Calculated properties

With SevenNet-0 (machine-learned potential), we obtain for the (11-20) surface of InGaAlAs3 [P3m1] (6.2 Å film) a surface energy of 0.5 J/m2.
Calculations on cubic TlMoCs₂F₆(110) [Fm3̄m] (6.8 Å thick film) with r²SCAN yield a surface energy of 0.2 J/m2.
Calculations on cubic nickel disilicide(111) [Fm3̄m] (15.7 Å thick film) with PBE yield a surface energy of 1.0 J/m2.
With MACE-MPA-0 (machine-learned potential), we obtain for the (0001) surface of LiHg3 [P63/mmc] (4.8 Å film) a surface energy of 0.3 J/m2.